Q: What does r²SCAN ΔSCF on r²SCAN+rVV10 geometries give for a surface Co atom (bonded to 7 Si, and to Si of the adsorbate; 0.5 Å below the adsorbate-free surface's top heavy atom) beside reacted SiH2(NEt2)2 (split into C8H21N2Si (on Co and Si) and H (on Co)) on bare CoSi2(111), ending in a Si-Co-Si trilayer (coverage 0.91 per nm²) (remark: its lab check passed, but had no case like this; its calibration, in a metal, may not carry over; other products may be lower)?
A: The binding energy E_b of the cobalt 2p3/2 level with respect to the Fermi energy after calibration to one experimental line is 778.87 eV.

Q: What does r²SCAN ΔSCF on r²SCAN+rVV10 geometries give for a surface Co atom (bonded to 9 Co, and to S of the adsorbate; 0.1 Å above the adsorbate-free surface's top heavy atom) beside reacted H2S (split into S (on Co) and 2 × H (on Co)) on adsorbate-free Co (0001) facet (adsorbate coverage of 1.19 per nm²) (remark: its calibration, in a metal, may not carry over; other products may be lower; about the mean of a spin-split line)?
A: The binding energy E_b of the cobalt 2p3/2 level with respect to the Fermi energy after calibration to one experimental line is 778.39 eV.